Ac4AgGeP3 [R3m] by r2SCAN+rVV10 -> formation enthalpy -1.19 eV per atom
SrAg2SnO4 [Pc] by r2SCAN -> formation enthalpy -1.54 eV per atom
Ni5SbS2 [I4/mmm] by r2SCAN -> formation enthalpy -0.29 eV per atom
Pd5As3 [I-43m] by r2SCAN+rVV10 -> formation enthalpy -0.25 eV per atom
Ca2TiVN4 [P4mm] by r2SCAN -> formation enthalpy -1.44 eV per atom
Ti2Fe3IrSi2 [Pn-3m] by r2SCAN -> formation enthalpy -0.56 eV per atom
Sr3O2(SO4) [I41/amd] by r2SCAN -> formation enthalpy -2.38 eV per atom
Cu3MgO4 [P-43n] by r2SCAN+U -> formation enthalpy -1.30 eV per atom
Ge2Se3 [C2/m], no spin by r2SCAN+rVV10 -> formation enthalpy -0.27 eV per atom
GeMo2N4 [Pc] by r2SCAN -> formation enthalpy -0.42 eV per atom
AlTi3N5 [P3m1] by r2SCAN -> formation enthalpy -1.62 eV per atom
Ir(NO2)3 [R3] by r2SCAN -> formation enthalpy -0.34 eV per atom
TlAgRhMo2O3(PO4)3 [P21/m] by r2SCAN+U -> formation enthalpy -1.92 eV per atom
AlHfBO5 [C2/m] by r2SCAN -> formation enthalpy -3.22 eV per atom
Ba2ZnCoO4 [P3121] by r2SCAN+U -> formation enthalpy -2.21 eV per atom
Be2GaAl5Si2N10 [P21] by r2SCAN -> formation enthalpy -1.41 eV per atom